DD-r2SCAN gives W on the Hf site (W$_\text{Hf}$) in monoclinic HfO$_{2}$ (space group P2$_{1}$/c, #14) (net spin 2 μB at charge -2 and 1 μB at charge -3, in a metastable form at charge -3) (remark: one charge is never the lowest (negative U); the same atoms are lower as another defect; from an extrapolated curve; such values missed their lab check) a lattice relaxation energy in charge state -3, starting from the relaxed structure of charge state -2 of 0.96 eV and a Huang-Rhys parameter for charge state -3, from the relaxed geometry of charge state -2 of 34. r2SCAN meta-GGA gives Cd on Ga's site next to a vacancy of N in wurtzite GaN (space group P63mc) (net spin 0 μB at charge +2 and 1 μB at charge +1) (remark: one charge is never the lowest (negative U); such values missed their lab check) a lattice relaxation energy in charge state +2, starting from the relaxed structure of charge state +1 of 0.66 eV, a Huang-Rhys parameter for charge state +2, from the relaxed geometry of charge state +1 of 36, an energy of the effective phonon mode at charge +2, 1D configuration coordinate for the +2/+1 transition of 15 meV, a lattice relaxation energy in charge state +1, starting from the relaxed structure of charge state +2 of 0.84 eV, a Huang-Rhys parameter for charge state +1, from the relaxed geometry of charge state +2 of 43 and an energy of the effective phonon mode at charge +1, 1D configuration coordinate for the +2/+1 transition of 17 meV.